{"compound": "TaMo3", "space_group": "Immm", "method": "r2SCAN", "plasma energy ħω_p [eV]": 7.2, "RMS Fermi speed [×10⁶ m/s]": 0.86, "logarithmic average phonon frequency ω_log [meV]": 22, "Allen–Dynes root-mean-square phonon frequency ω_2 [meV]": 24, "product λ⟨ω²⟩ of electron-phonon coupling strength and mean-square phonon energy [meV²]": 130, "energy below which phonons contribute 50% of the EPC constant λ [meV]": 24}